Calculated properties

Q: What does r²SCAN give for IrRu3Sc2 in R-3m, No. 166?
A: The lattice constant a is 5.095 Å, the lattice constant c is 13.01 Å, the density is 9.968 g/cm³, the mean distance to the nearest neighbour is 2.710 Å and the mean distance from Ru to its 6 nearest neighbours is 2.572 Å.

Q: What does GGA-PBEsol give for AuScO2 in P6_3/mmc, No. 194 ((0001)-plane biaxial strain: -0.5%)?
A: The lattice constant a is 3.197 Å, the lattice constant c is 12.16 Å, the density is 8.449 g/cm³, the mean distance to the nearest neighbour is 2.053 Å, the shortest distance from Au to its first shell of neighbours is 2.037 Å and the longest distance from Au to its first shell of neighbours is 2.037 Å.